Calculated properties

cesium iron molybdenum oxide (CsFeMo₂O₈) in P3̄, neutral native Cs interstitial, 36-site supercell by DFT (r2SCAN) (remark: not the ground state) => greatest distance moved by any host atom 0.246 Å
cesium technetium fluoride (Cs₂TcF₆) in P3̄m1, neutral native F interstitial, 27-site supercell by DFT (r2SCAN) => greatest distance moved by any host atom 1.786 Å